Calculated properties

[DFT-PBEsol] Cs2Pb2Cl3IBr2 (space group Pmm2), biaxially strained by -1% in the (001) plane: maximum distance from Pb to its first-shell neighbors = 3.063 Å, strain perpendicular to the (001) plane = 0.459 %
[DFT-PBEsol] Pb3ZrTi2O9 (space group Pm), biaxially strained by +2.25% in the (001) plane (remark: doubtful): maximum distance from Pb to its first-shell neighbors = 2.910 Å
[DFT-r2SCAN] PbSnSTe (space group Pmm2), +1.5% biaxial strain in the (001) plane: maximum distance from Pb to its first-shell neighbors = 3.206 Å, strain perpendicular to the (001) plane = -1.242 %
[DFT-PBEsol] Pb2SnSe3 (space group Pmmm), at a pressure of 4.5 GPa: maximum distance from Pb to its first-shell neighbors = 3.152 Å, dilatation ΔV/V = -6.475 %